Simulation summary

r²SCAN gives La12AgAl3 (P4/mmm) a N(EF) of 1.27 per eV per atom.

r²SCAN predicts that Sr2Mg4Au3In (P-4m2) has an absolute value of the nuclear quadrupole coupling constant of indium of 256 MHz and a maximum indium nuclear quadrupole resonance (NQR) frequency of 42.7 MHz.

r2SCAN+rVV10 predicts that NdIBr2 (C2/m) has a ΔEf of -1.93 eV atom⁻¹.

r2SCAN+U gives SrAg3Co4O12 (Im-3) a N(EF) of 0.12 per eV per atom.

r²SCAN predicts that Ca2Pd4SbAs3 (P-4m2) has an electron occupation of the 4s subshell per arsenic atom of 1.7, an occupied As 4s band center relative to the Fermi level of -11.38 eV, an electron occupation of the 4p subshell per arsenic atom of 3.9 and an occupied As 4p band center relative to the Fermi level of -3.69 eV.

r2SCAN+U shifted to the HSE06 gap predicts that Ruddlesden-Popper Sr3Cr2O7 (I4/mmm) has a calculated absorption edge offset above Eg of 0.28 eV, a lowest photon energy with direct absorption coefficient α_dir ≥ 10 μm⁻¹ of 2.58 eV, an α_direct at λ = 589 nm of 0.00 per μm and a theoretical maximum power conversion efficiency of a 0.5 μm thick solar cell from direct absorption of 11.7 %.

r²SCAN predicts that La2CePuN4 (P2/m) has a shortest Ce–N distance of 2.47 Å, a shortest Pu–N distance of 2.48 Å and a shortest La–N distance of 2.66 Å.

r²SCAN gives Th2TlH4 (I4/mcm) a volume-specific absorption cross-section σ_abs/V of a small sphere in H₂O (400–700 nm) of 19 μm²/μm³ and a volume-specific absorption cross-section σ_abs/V of a small sphere in H₂O (700–1350 nm) of 4.9 μm²/μm³.

HSE gives Ra2YMoO6 (Immm) a calculated smallest direct gap of 1.03 eV.

r²SCAN gives La2Co2Al (C2/c) a mean atomic volume of 20.9 A^3/atom.

r²SCAN predicts that Ag4BiSb (F-43m) has an Ag 4d PDOS at EF (states/eV/Ag atom) of 0.035, a Bi 6s PDOS at EF (states/eV/Bi atom) of 0.024, a Bi 6p PDOS at EF (states/eV/Bi atom) of 0.58, a Sb 5s PDOS at EF (states/eV/Sb atom) of 0.042 and a Sb 5p PDOS at EF (states/eV/Sb atom) of 0.57.

r²SCAN predicts that CuCdPdO4 (Imma) has a mean atomic volume of 12.1 A^3/atom.

r²SCAN gives AuAlS2 (C2/c) a Bader partial charge averaged over Au sites of 0.19 e, a Bader partial charge averaged over Al sites of 2.36 e and a Bader partial charge averaged over S sites of -1.27 e.

r2SCAN+rVV10 gives Ba5Sb3O (I4/mcm) a calculated band-gap energy of 0.39 eV.

r²SCAN gives TaAl10 (Fd-3m) a N(EF) of 0.37 per eV per atom.

r2SCAN+rVV10 predicts that Ni5GeSe2 (I4/mmm) has a ΔEf of -0.33 eV atom⁻¹.

r²SCAN gives Zr5In (P-62m) a ΔEf of -0.13 eV atom⁻¹.

HSE predicts that BaAsF5 (P-1) has a calculated band-gap energy of 6.98 eV.

r²SCAN predicts that HfZrO (P21/c) has a shear modulus of 111 GPa, a Young's modulus of 275 GPa, a Poisson's ratio ν of 0.24, a density of 10.2 g/cm³, a B of 174 GPa and a universal anisotropy index A^U of 0.01.

r2SCAN+rVV10 predicts that La5YTe6 (C2/m) has a ρλ along the worst axis of 16.6 ×10⁻¹⁶ Ω m².

r²SCAN predicts that Mg3Ir2In2 (R-3m) has a shortest Ir–In distance of 2.67 Å, a shortest Mg–Ir distance of 2.67 Å and a shortest Mg–Mg bond length of 2.91 Å.

r2SCAN+rVV10 gives RbBeSnCl5 (C2/c) an electron m* (∥ b) of 1.2 m₀, a me* at 10° from [10−1] of 1.5 m₀ and a me* at 6° from [101] of 2.9 m₀.

r2SCAN+SOC gives CaGeSe2 (P4/mmm) a valence-band spin splitting of 0.00 meV, a VB spin-splitting coefficient α of 0.00 eV Å, a spin splitting of the conduction band of 0.00 meV and a CB spin-splitting coefficient α of 0.00 eV Å.

r²SCAN gives Sc6PS4 (Cmcm) a volume-specific absorption cross-section σ_abs/V of a small sphere in H₂O (400–700 nm) of 34 μm²/μm³ and a volume-specific absorption cross-section σ_abs/V of a small sphere in H₂O (700–1350 nm) of 7.6 μm²/μm³.